Relaxed structures from a DFT study of P on N's site next to P on N's site in GaN (P63mc)

They can include metastable forms, forms that only their symmetry keeps from distorting, and reference structures, such as a clean host or a free molecule. Many lattices were held, and may come from another functional. Learned potentials proposed many of the starting structures, and made any amorphous part.

A supercell with the defect (36 Ga, 34 N and 2 P atoms, charge +2), relaxed in r2SCAN:
72
Lattice="-7.9599 2.7574 5.1846 7.9599 -2.7574 5.1846 4.7759 8.2721 5.1846" pbc="T T T"
N -0.012 1.845 1.967
Ga -1.578 0.91 2.588
Ga 1.591 0.927 2.561
N 6.316 -1.809 4.541
N -1.584 0.947 4.535
N 4.78 0.957 4.543
N 1.602 1.144 4.524
N -3.227 3.653 4.539
N 0.007 3.702 4.537
N 3.206 3.725 4.536
Ga -3.197 1.843 5.139
Ga 4.803 4.595 5.138
Ga 3.137 7.368 5.139
Ga 6.393 1.848 5.2
Ga -0.036 1.926 5.188
Ga 3.242 1.945 5.19
Ga -1.613 4.479 5.199
Ga 1.611 4.57 5.194
Ga 4.867 -0.792 5.269
Ga 1.61 -0.343 5.615
N 6.375 7.433 6.933
N -3.166 1.846 7.085
N 6.36 1.817 7.135
N -0.01 1.851 7.139
N 3.19 1.855 7.136
N 7.957 4.546 7.068
N -1.598 4.562 7.142
N 1.606 4.583 7.145
N 4.796 4.567 7.076
N 3.159 7.372 7.081
N 4.772 -0.921 7.165
N -4.769 4.598 7.156
N 0.007 7.29 7.205
Ga 7.933 6.44 7.434
Ga 4.806 6.461 7.429
Ga -1.602 0.948 7.782
Ga 4.768 0.936 7.791
Ga 7.957 0.926 7.779
Ga -3.192 3.667 7.776
Ga 0.003 3.692 7.791
Ga 3.214 3.699 7.778
Ga 6.37 3.652 7.768
Ga 9.525 3.659 7.776
Ga -4.794 6.427 7.795
Ga -1.593 6.379 7.811
Ga 1.637 6.407 7.784
Ga 0.023 9.147 7.786
Ga 1.592 1.07 7.894
N 6.361 3.495 9.725
N 3.184 3.642 9.731
N 9.548 3.639 9.72
N 0.009 3.692 9.736
N -1.577 6.413 9.728
N 1.673 6.416 9.728
P 5.201 6.384 9.654
P 7.533 6.364 9.658
N -3.215 9.202 9.723
N 0.011 9.153 9.722
N 1.562 0.995 9.772
Ga -1.599 10.151 10.205
Ga 0.014 7.303 10.319
Ga 3.174 1.823 10.405
Ga -0.023 1.872 10.404
Ga 1.617 4.577 10.385
Ga 4.805 4.329 10.474
Ga 7.927 4.307 10.479
Ga 3.089 7.47 10.459
N 1.594 4.588 12.323
N 4.785 4.556 12.381
N 3.172 7.363 12.36
N 6.371 7.434 12.577
Ga 4.748 6.408 12.973

A supercell with the defect (36 Ga, 34 N and 2 P atoms, charge +2), relaxed in HSE06:
72
Lattice="-7.9599 2.7574 5.1846 7.9599 -2.7574 5.1846 4.7759 8.2721 5.1846" pbc="T T T"
N -0.012 1.845 1.968
Ga -1.577 0.91 2.588
Ga 1.591 0.927 2.562
N 6.314 -1.807 4.543
N -1.583 0.946 4.536
N 4.78 0.958 4.545
N 1.603 1.14 4.529
N -3.226 3.654 4.54
N 0.007 3.7 4.539
N 3.206 3.723 4.537
Ga -3.196 1.846 5.137
Ga 4.801 4.594 5.136
Ga 3.134 7.369 5.138
Ga -0.034 1.925 5.187
Ga 3.241 1.945 5.189
Ga 6.394 1.852 5.2
Ga -1.612 4.479 5.198
Ga 1.612 4.569 5.194
Ga 4.879 -0.783 5.275
Ga 1.612 -0.34 5.619
N 6.374 7.433 6.932
N -3.167 1.846 7.084
N 6.361 1.819 7.135
N -0.009 1.85 7.14
N 3.188 1.854 7.137
N 7.958 4.548 7.066
N -1.598 4.562 7.143
N 1.606 4.584 7.146
N 4.795 4.568 7.074
N 3.159 7.372 7.081
N 4.773 -0.92 7.165
N -4.77 4.597 7.156
N 0.007 7.29 7.206
Ga 7.933 6.441 7.421
Ga 4.805 6.461 7.417
Ga 4.768 0.938 7.792
Ga 7.957 0.926 7.78
Ga -1.602 0.951 7.783
Ga -3.192 3.667 7.775
Ga 0.003 3.693 7.791
Ga 3.214 3.698 7.778
Ga 6.369 3.655 7.768
Ga 9.523 3.659 7.777
Ga -4.794 6.426 7.796
Ga -1.594 6.379 7.811
Ga 1.638 6.408 7.785
Ga 0.023 9.148 7.784
Ga 1.591 1.07 7.897
P 5.217 6.375 9.647
P 7.515 6.352 9.649
N 6.361 3.492 9.728
N 3.184 3.641 9.733
N 9.546 3.638 9.722
N 0.01 3.693 9.738
N -1.578 6.415 9.727
N 1.675 6.418 9.73
N -3.215 9.203 9.723
N 0.012 9.155 9.722
N 1.563 0.994 9.771
Ga -1.599 10.151 10.205
Ga 0.012 7.303 10.316
Ga 3.173 1.822 10.405
Ga -0.019 1.873 10.403
Ga 1.618 4.577 10.385
Ga 4.804 4.32 10.477
Ga 7.927 4.298 10.484
Ga 3.077 7.479 10.466
N 1.594 4.588 12.325
N 4.785 4.556 12.381
N 3.171 7.365 12.361
N 6.372 7.435 12.574
Ga 4.749 6.409 12.972

A supercell with the defect (36 Ga, 34 N and 2 P atoms, charge +2), relaxed in PBEsol:
72
Lattice="-7.9599 2.7574 5.1846 7.9599 -2.7574 5.1846 4.7759 8.2721 5.1846" pbc="T T T"
N -0.011 1.845 1.968
Ga -1.578 0.91 2.588
Ga 1.591 0.925 2.562
N 6.316 -1.809 4.54
N -1.584 0.947 4.534
N 4.78 0.958 4.543
N 1.601 1.144 4.523
N -3.226 3.654 4.538
N 0.007 3.702 4.537
N 3.206 3.724 4.537
Ga -3.198 1.843 5.138
Ga 4.802 4.595 5.138
Ga 3.137 7.368 5.138
Ga 6.393 1.849 5.202
Ga -0.037 1.925 5.188
Ga 3.242 1.944 5.19
Ga -1.613 4.48 5.198
Ga 1.611 4.568 5.196
Ga 4.867 -0.791 5.269
Ga 1.611 -0.341 5.617
N 6.375 7.432 6.932
N -3.165 1.847 7.084
N 6.361 1.82 7.137
N -0.01 1.851 7.139
N 3.19 1.855 7.136
N 7.958 4.547 7.068
N -1.598 4.562 7.142
N 1.606 4.582 7.145
N 4.795 4.567 7.076
N 3.158 7.372 7.079
N 4.774 -0.92 7.165
N -4.77 4.596 7.156
N 0.007 7.289 7.205
Ga 7.934 6.441 7.431
Ga 4.804 6.461 7.426
Ga -1.602 0.949 7.782
Ga 4.768 0.937 7.791
Ga 7.957 0.926 7.781
Ga -3.191 3.667 7.776
Ga 0.003 3.693 7.792
Ga 3.214 3.699 7.779
Ga 6.37 3.657 7.77
Ga 9.525 3.659 7.777
Ga -4.794 6.425 7.796
Ga -1.593 6.379 7.811
Ga 1.637 6.407 7.785
Ga 0.024 9.147 7.782
Ga 1.591 1.071 7.894
N 6.362 3.497 9.726
N 3.184 3.642 9.732
N 9.548 3.637 9.72
N 0.009 3.693 9.737
N -1.577 6.413 9.728
N 1.673 6.415 9.728
P 5.197 6.383 9.652
P 7.536 6.362 9.656
N -3.215 9.202 9.721
N 0.011 9.154 9.72
N 1.562 0.996 9.771
Ga -1.599 10.15 10.203
Ga 0.014 7.303 10.319
Ga 3.174 1.822 10.406
Ga -0.023 1.873 10.405
Ga 1.617 4.576 10.386
Ga 4.804 4.327 10.476
Ga 7.929 4.305 10.482
Ga 3.09 7.471 10.46
N 1.594 4.587 12.324
N 4.785 4.554 12.382
N 3.171 7.363 12.361
N 6.371 7.433 12.578
Ga 4.748 6.407 12.97

A supercell with the defect (36 Ga, 34 N and 2 P atoms, charge +2), relaxed in RPBE:
72
Lattice="-7.9599 2.7574 5.1846 7.9599 -2.7574 5.1846 4.7759 8.2721 5.1846" pbc="T T T"
N -0.013 1.845 1.969
Ga -1.579 0.91 2.586
Ga 1.59 0.921 2.561
N 6.308 -1.809 4.54
N -1.581 0.945 4.533
N 4.777 0.955 4.542
N 1.603 1.148 4.517
N -3.23 3.651 4.537
N 0.007 3.706 4.536
N 3.208 3.73 4.537
Ga -3.197 1.838 5.139
Ga 4.807 4.597 5.139
Ga 3.137 7.369 5.138
Ga 6.391 1.845 5.202
Ga -0.039 1.927 5.185
Ga 3.244 1.948 5.188
Ga -1.616 4.479 5.198
Ga 1.611 4.572 5.195
Ga 4.845 -0.801 5.262
Ga 1.614 -0.328 5.629
N 6.376 7.432 6.932
N -3.164 1.845 7.087
N -0.011 1.849 7.137
N 6.359 1.819 7.136
N 3.189 1.854 7.134
N 7.959 4.545 7.07
N -1.6 4.561 7.141
N 1.605 4.581 7.145
N 4.796 4.568 7.079
N 3.157 7.372 7.082
N 4.771 -0.922 7.162
N -4.77 4.597 7.158
N 0.008 7.288 7.206
Ga 7.935 6.439 7.434
Ga 4.804 6.462 7.43
Ga -1.601 0.945 7.781
Ga 4.767 0.934 7.789
Ga 7.956 0.927 7.779
Ga -3.193 3.665 7.776
Ga 0.002 3.692 7.79
Ga 3.215 3.7 7.779
Ga 6.37 3.657 7.771
Ga 9.527 3.659 7.775
Ga -4.794 6.426 7.795
Ga -1.594 6.378 7.811
Ga 1.639 6.404 7.786
Ga 0.025 9.143 7.781
Ga 1.591 1.079 7.901
N 6.361 3.499 9.724
N 3.184 3.644 9.73
N 9.548 3.642 9.718
N 0.008 3.692 9.736
N -1.575 6.412 9.729
N 1.683 6.412 9.729
P 5.206 6.391 9.654
P 7.528 6.366 9.659
N 0.013 9.149 9.722
N -3.215 9.203 9.723
N 1.558 0.998 9.778
Ga -1.596 10.149 10.199
Ga 0.021 7.299 10.318
Ga 3.175 1.823 10.408
Ga -0.032 1.873 10.406
Ga 1.617 4.575 10.385
Ga 4.803 4.335 10.473
Ga 7.929 4.31 10.481
Ga 3.11 7.462 10.454
N 1.593 4.587 12.323
N 4.786 4.557 12.381
N 3.174 7.361 12.358
N 6.373 7.432 12.589
Ga 4.748 6.406 12.969
